Computed values

[SevenNet-l3i5+D3(BJ) (machine-learned potential)] PbSnBr6 in P312 (remark: without LO-TO splitting): highest zone-center phonon frequency = 203 cm-1
[DFT-LDA] BiInSb2Te6, 2D form: calculated band gap = 0.31 eV
[GGA-PBEsol] monoclinic FeMnO2 in C2/m, no. 12: density = 5.976 g/cm³, mean distance to the nearest neighbour = 2.117 Å, lattice constant a = 5.302 Å, lattice constant b = 2.977 Å, lattice constant c = 5.285 Å, β of the conventional cell = 107.9 °
[HSE06 hybrid DFT] rhombohedral GeSb2S2Te2 in R3m, no. 160, +3% biaxial strain in the (0001) plane: calculated band gap = 0.74 eV
[GGA-PBEsol] Zr4CN3 in Cmmm: formation energy = -1.74 eV/atom
[GW (G0W0@PBE)] tetragonal perovskite PbTiO3, +1.5% uniaxial strain along [110]: calculated smallest direct gap = 4.544 eV
[GGA-PBE] orthorhombic SnWO5 in Pmn21, no. 31, -1.2% uniaxial strain along [001]: mean electron effective mass = 0.67 m_e
[GGA-PBEsol] rhombohedral BaSnS2 in R-3m, no. 166 (remark: doubtful): hole mass (harmonic mean over directions) = 0.558 m_e
[PBE+D3(BJ)] hexagonal InGaS2 in P-6m2, no. 187: lowest optical phonon at the zone centre (negative if imaginary) = 18.03 cm⁻¹
[HSE06@PBE] HfSiC2 in R3m, +1% biaxial strain in the (0001) plane: calculated smallest direct gap = 2.173 eV
[r2SCAN meta-GGA] monoclinic Cs4CrSbO5 in Cm, no. 8: largest spin moment on one atom = 2.740 μB
[GGA-PBE] rhombohedral In2NAs in R3m, no. 160, +3% biaxial strain in the (11-20) plane (remark: doubtful): mean Fermi velocity = 3.689 10⁵ m/s